Calculated properties

r2SCAN run on LiBO2 (I-42d), temperature: 300 finished: lattice thermal conductivity along c at 300 K by the Boltzmann equation in r2SCAN = 37.82 W/(m K)
r2SCAN run on InAuTi (F-43m, No. 216), temperature: 300 finished: lattice thermal conductivity along c at 300 K by the Boltzmann equation in r2SCAN = 13.15 W/(m K)
r²SCAN+rVV10 run on SnGeTeSe (Pmn2_1, No. 31), temperature: 300 finished: lattice thermal conductivity along c at 300 K by the Boltzmann equation in r2SCAN = 2.01 W/(m K)
r²SCAN+rVV10 run on BeMgSe2 (I-42d, No. 122), temperature: 300 finished: lattice thermal conductivity along c at 300 K by the Boltzmann equation in r2SCAN = 16.98 W/(m K), rise in the lattice thermal conductivity in r2SCAN with dispersion forces at 300 K with one isotope of each element = 9.8 %
r2SCAN run on SnPtS (P2_13, No. 198), temperature: 300 finished: lattice thermal conductivity along c at 300 K by the Boltzmann equation in r2SCAN = 12.51 W/(m K), rise in the lattice thermal conductivity in r2SCAN at 300 K with one isotope of each element = 3.4 %
r²SCAN+D4 run on Ge2Te3 (R-3, No. 148), temperature: 300 finished: lattice thermal conductivity along c at 300 K by the Boltzmann equation in r2SCAN = 0.29 W/(m K)
r2SCAN run on CdSiSb2 (I-42d, No. 122), temperature: 300 finished: lattice thermal conductivity along c at 300 K by the Boltzmann equation in r2SCAN = 5.79 W/(m K)
r2SCAN run on Be2CuBS4 (I-4, No. 82), temperature: 300 finished: lattice thermal conductivity along c at 300 K by the Boltzmann equation in r2SCAN = 20.34 W/(m K)
r2SCAN run on zinc titanium nitride (P-4m2, No. 115), temperature: 300, grain: 20 finished: lattice thermal conductivity along c at 300 K by the Boltzmann equation in r2SCAN = 29.33 W/(m K)
r2SCAN run on Hf2(BO4)(PO4) (I-4m2), temperature: 300 finished: lattice thermal conductivity along c at 300 K by the Boltzmann equation in r2SCAN = 20.89 W/(m K)
r²SCAN+rVV10 run on Lu2TeS2 (Immm, No. 71), temperature: 300 finished: lattice thermal conductivity along c at 300 K by the Boltzmann equation in r2SCAN = 3.28 W/(m K)
r2SCAN run on SnCd3Cu9Sb3S13 (R3, No. 146), temperature: 300 finished: lattice thermal conductivity along c at 300 K by the Boltzmann equation in r2SCAN = 0.71 W/(m K)
r²SCAN+rVV10 run on CdBe4Se5 (I-4m2), temperature: 300 finished: lattice thermal conductivity along c at 300 K by the Boltzmann equation in r2SCAN = 5.39 W/(m K)
r2SCAN run on Ba5Hf2W2O15 (P-3m1), temperature: 300 finished: lattice thermal conductivity along c at 300 K by the Boltzmann equation in r2SCAN = 2.24 W/(m K)
r²SCAN+rVV10 run on SnMgSb2 (I-42d, No. 122), temperature: 300 finished: lattice thermal conductivity along c at 300 K by the Boltzmann equation in r2SCAN = 8.03 W/(m K)
r2SCAN run on half-Heusler CoZrAs, temperature: 300 finished: lattice thermal conductivity along c at 300 K by the Boltzmann equation in r2SCAN = 23.39 W/(m K)
r2SCAN run on reidite (zirconium silicate), temperature: 300 finished: lattice thermal conductivity along c at 300 K by the Boltzmann equation in r2SCAN = 12.33 W/(m K); vs observed: ZrSiO4 (zircon, I41/amd): thermal conductivity = 4.05 W/(m K) (single crystal, along c, 311 K, natural mineral, high vacuum apparatus)
r2SCAN run on AgInSiTe4 (I-4), temperature: 300 finished: lattice thermal conductivity along c at 300 K by the Boltzmann equation in r2SCAN = 1.97 W/(m K)
r²SCAN+rVV10 run on Bi3YTe6 (R-3m, No. 166), temperature: 300 finished: lattice thermal conductivity along c at 300 K by the Boltzmann equation in r2SCAN = 0.66 W/(m K)
r2SCAN run on braggite Pt3PdS4, temperature: 300 finished: lattice thermal conductivity along c at 300 K by the Boltzmann equation in r2SCAN = 27.96 W/(m K), rise in the lattice thermal conductivity in r2SCAN at 300 K with one isotope of each element = 10.4 %
r2SCAN run on CoSc3O6 (R-3), temperature: 300 finished: lattice thermal conductivity along c at 300 K by the Boltzmann equation in r2SCAN = 18.19 W/(m K)
r2SCAN run on GaGeCN (P3m1, No. 156), temperature: 300 finished: lattice thermal conductivity along c at 300 K by the Boltzmann equation in r2SCAN = 166.43 W/(m K)
r2SCAN run on LiHfPdIn (F-43m), temperature: 300 finished: lattice thermal conductivity along c at 300 K by the Boltzmann equation in r2SCAN = 11.61 W/(m K)
r²SCAN+rVV10 run on In2ZnGeN4 (Pc, No. 7), temperature: 300, grain: 20 finished: lattice thermal conductivity along c at 300 K by the Boltzmann equation in r2SCAN = 40.87 W/(m K)
r2SCAN run on YPaO4 (P4/mmm), temperature: 300 finished: lattice thermal conductivity along c at 300 K by the Boltzmann equation in r2SCAN = 10.13 W/(m K)
r²SCAN+rVV10 run on zirconium diiodide (P6_3/mmc, No. 194), temperature: 300 finished: lattice thermal conductivity along c at 300 K by the Boltzmann equation in r2SCAN = 1.42 W/(m K)
r²SCAN+rVV10 run on ordered ZnTe0.75Se0.25 (P-43m, No. 215), temperature: 300, grain: 50 finished: lattice thermal conductivity along c at 300 K by the Boltzmann equation in r2SCAN = 13.15 W/(m K), share of the lattice thermal conductivity in r2SCAN with dispersion forces at 300 K that is left in grains of 50 nm = 33 %
r2SCAN run on CsAlO2 (Cmce), temperature: 300 finished: lattice thermal conductivity along c at 300 K by the Boltzmann equation in r2SCAN = 4.60 W/(m K)
r²SCAN+rVV10 run on BiCs3Te3 (P2_13, No. 198), temperature: 300 finished: lattice thermal conductivity along c at 300 K by the Boltzmann equation in r2SCAN = 0.18 W/(m K)
r2SCAN run on LiNbO3-type ZnTiO3 (R3c), temperature: 300 finished: lattice thermal conductivity along c at 300 K by the Boltzmann equation in r2SCAN = 5.68 W/(m K)
r²SCAN+rVV10 run on MgAs2P2 (P4_12_12, No. 92), temperature: 300 finished: lattice thermal conductivity along c at 300 K by the Boltzmann equation in r2SCAN = 6.23 W/(m K)
r2SCAN run on AgSr2LiB2S6 (P2_1/c, No. 14), temperature: 300 finished: lattice thermal conductivity along c at 300 K by the Boltzmann equation in r2SCAN = 0.42 W/(m K)